Calculations on an O atom (bonded to 1 In and 2 Ga; 3.74 Å from the defect) at interstitial H (charge -1; as H on metal; nearest metals In at 1.7 Å, Ga at 1.8 Å, Ga at 2.5 Å, Zn at 3.1 Å and Ga at 3.4 Å) in amorphous In-Ga-Zn oxide (In:Ga:Zn = 1:2:1) with r²SCAN (remark: not checked against measurements; a learned potential made the glass; usually not the lowest form at this charge; includes a lasting rearrangement of the glass; without the cell's charged background, about 0.2 eV higher per unit of positive charge; with the core hole its sign may differ) yield an initial-state O 1s binding-energy shift (relative to its element's mean in the defect-free film) of -0.09 eV and an initial-state O 1s binding-energy shift (relative to the same atom without the defect) of 0.16 eV. Calculations on an O atom (bonded to 2 In and 1 Ga; 3.13 Å from the defect) at an O vacancy holding two H (charge 0; as two H on metals; the missing O was bonded to 3 Ga; nearest metals Ga at 2.1 Å, Ga at 2.3 Å, Ga at 2.9 Å, Zn at 3.0 Å and Ga at 3.2 Å) in In-Ga-Zn oxide (amorphous, 1:4:1 metal atomic ratio) with r²SCAN (remark: not checked against measurements; a learned potential made the glass; includes a lasting rearrangement of the glass; with the core hole its sign may differ) yield an initial-state O 1s binding-energy shift (relative to its element's mean in the defect-free film) of 0.07 eV and an initial-state O 1s binding-energy shift (relative to the same atom without the defect) of 0.38 eV. Calculations on an O atom (bonded to 3 Ga and 1 Zn; 3.31 Å from the defect) at an O vacancy (charge +2; the missing O was bonded to 2 Ga and 1 Zn; nearest metals Ga at 1.9 Å, Ga at 2.2 Å, Zn at 2.5 Å, Ga at 3.4 Å and Ga at 3.5 Å) in amorphous ternary oxide containing gallium and zinc in a mole ratio of 2 to 1 with r²SCAN (remark: not checked against measurements; a learned potential made the glass; without the cell's charged background, about 0.2 eV higher per unit of positive charge; with the core hole its sign may differ) yield an initial-state O 1s binding-energy shift (relative to its element's mean in the defect-free film) of 0.56 eV and an initial-state O 1s binding-energy shift (relative to the same atom without the defect) of -0.15 eV. Calculations on an O atom (bonded to 4 Zn; to 3 Zn without the defect; 3.65 Å from the defect) at interstitial H (charge +1; as a hydroxyl; nearest metals Zn at 2.3 Å, Zn at 2.5 Å, In at 2.8 Å, In at 2.8 Å and In at 3.0 Å) in amorphous ternary oxide containing indium and zinc in a mole ratio of 1 to 3 with r²SCAN (remark: not checked against measurements; a learned potential made the glass; includes a lasting rearrangement of the glass; without the cell's charged background, about 0.2 eV higher per unit of positive charge; with the core hole its sign may differ) yield an initial-state O 1s binding-energy shift (relative to its element's mean in the defect-free film) of 0.19 eV and an initial-state O 1s binding-energy shift (relative to the same atom without the defect) of 0.28 eV. Calculations on an O atom (bonded to 3 Ga; 3.49 Å from the defect) at interstitial H (charge -1; as a hydroxyl; nearest metals Zn at 2.5 Å, Ga at 2.5 Å, Ga at 2.5 Å, Ga at 2.6 Å and Ga at 2.8 Å) in amorphous ternary oxide containing gallium and zinc in a mole ratio of 5 to 1 with r²SCAN (remark: not checked against measurements; a learned potential made the glass; metals trap two of the electrons; includes a lasting rearrangement of the glass; without the cell's charged background, about 0.2 eV higher per unit of positive charge; with the core hole its sign may differ) yield an initial-state O 1s binding-energy shift (relative to its element's mean in the defect-free film) of -0.08 eV and an initial-state O 1s binding-energy shift (relative to the same atom without the defect) of -0.52 eV. Calculations on an O atom (bonded to 1 Ga and 2 Zn; 3.50 Å from the defect) at an O vacancy (charge +2; the missing O was bonded to 1 Ga and 3 Zn; nearest metals Ga at 2.0 Å, Zn at 2.1 Å, Zn at 2.6 Å, Zn at 2.7 Å and Ga at 3.2 Å) in amorphous ternary oxide containing gallium and zinc in a mole ratio of 1 to 5 with r²SCAN (remark: not checked against measurements; a learned potential made the glass; without the cell's charged background, about 0.2 eV higher per unit of positive charge; with the core hole its sign may differ) yield an initial-state O 1s binding-energy shift (relative to its element's mean in the defect-free film) of -0.35 eV and an initial-state O 1s binding-energy shift (relative to the same atom without the defect) of -0.27 eV. Calculations on an O atom (bonded to 3 In and 1 Ga; 3.88 Å from the defect) at an O vacancy with one H 4.1 Å away (charge -1; as H on metal; the missing O was bonded to 3 In and 1 Ga; the metals nearest to the vacant site are In at 1.6 Å, In at 1.7 Å, In at 2.5 Å, In at 3.3 Å and In at 3.4 Å) in In-Ga-Zn oxide (amorphous, 4:1:1 metal atomic ratio) with r²SCAN (remark: not checked against measurements; a learned potential made the glass; it may ionize in a larger cell; metals trap two of the electrons, and in HSE06 such forms are almost never as stable as charge +1; without the cell's charged background, about 0.2 eV higher per unit of positive charge; with the core hole its sign may differ) yield an initial-state O 1s binding-energy shift (relative to its element's mean in the defect-free film) of -0.10 eV and an initial-state O 1s binding-energy shift (relative to the same atom without the defect) of -0.08 eV. Calculations on an O atom (bonded to 1 In and 2 Zn; 2.82 Å from the defect) at interstitial H (charge -1; as H on metal; nearest metals Zn at 1.7 Å, Zn at 1.7 Å, Zn at 2.1 Å, Zn at 2.6 Å and In at 3.1 Å) in amorphous ternary oxide containing indium and zinc in a mole ratio of 1 to 5 with r²SCAN (remark: not checked against measurements; a learned potential made the glass; usually not the lowest form at this charge; without the cell's charged background, about 0.2 eV higher per unit of positive charge; with the core hole its sign may differ) yield an initial-state O 1s binding-energy shift (relative to its element's mean in the defect-free film) of -0.39 eV and an initial-state O 1s binding-energy shift (relative to the same atom without the defect) of -0.14 eV. Calculations on an O atom (bonded to 1 Ga and 3 Zn; 2.99 Å from the defect) at an O vacancy (charge 0; the missing O was bonded to 4 Zn; nearest metals Zn at 1.6 Å, Zn at 1.8 Å, Zn at 1.9 Å, Zn at 2.6 Å and Ga at 3.5 Å) in In-Ga-Zn oxide (amorphous, 1:3:6 metal atomic ratio) with r²SCAN (remark: not checked against measurements; a learned potential made the glass; with the core hole its sign may differ) yield an initial-state O 1s binding-energy shift (relative to its element's mean in the defect-free film) of -0.42 eV and an initial-state O 1s binding-energy shift (relative to the same atom without the defect) of 0.01 eV. With r²SCAN, we obtain for an O atom (bonded to 2 Ga and 1 Zn; 1.71 Å from the defect) at interstitial H (charge +1; as a hydroxyl; nearest metals Zn at 2.3 Å, Ga at 2.6 Å, Ga at 2.6 Å, Zn at 2.6 Å and Zn at 2.7 Å) in amorphous Ga-Zn oxide (Ga:Zn = 1:1) (remark: not checked against measurements; a learned potential made the glass; without the cell's charged background, about 0.2 eV higher per unit of positive charge; with the core hole its sign may differ) an initial-state O 1s binding-energy shift (relative to its element's mean in the defect-free film) of 0.70 eV and an initial-state O 1s binding-energy shift (relative to the same atom without the defect) of 0.67 eV. Calculations on an O atom (bonded to 1 Ga and 3 Zn; 3.11 Å from the defect) at an O vacancy holding one H (charge +1; as H on metal; the missing O was bonded to 1 Ga and 3 Zn; nearest metals Zn at 1.7 Å, Zn at 2.3 Å, Zn at 2.5 Å, Zn at 2.6 Å and Ga at 3.3 Å) in amorphous ternary oxide containing gallium and zinc in a mole ratio of 1 to 2 with r²SCAN (remark: not checked against measurements; a learned potential made the glass; includes a lasting rearrangement of the glass; without the cell's charged background, about 0.2 eV higher per unit of positive charge; with the core hole its sign may differ) yield an initial-state O 1s binding-energy shift (relative to its element's mean in the defect-free film) of 0.06 eV and an initial-state O 1s binding-energy shift (relative to the same atom without the defect) of 0.01 eV. With r²SCAN, we obtain for an O atom (bonded to 3 In and 1 Zn; to 3 In without the defect; 3.62 Å from the defect) at interstitial H (charge -1; as a hydroxyl; nearest metals Ga at 2.7 Å, Zn at 2.7 Å, In at 2.8 Å, In at 3.0 Å and In at 3.2 Å) in In-Ga-Zn oxide (amorphous, 10:1:1 metal atomic ratio) (remark: not checked against measurements; a learned potential made the glass; it may ionize in a larger cell; metals trap two of the electrons, and in HSE06 such forms are almost never as stable as charge +1; includes a lasting rearrangement of the glass; without the cell's charged background, about 0.2 eV higher per unit of positive charge; with the core hole its sign may differ) an initial-state O 1s binding-energy shift (relative to its element's mean in the defect-free film) of -0.38 eV and an initial-state O 1s binding-energy shift (relative to the same atom without the defect) of -0.55 eV.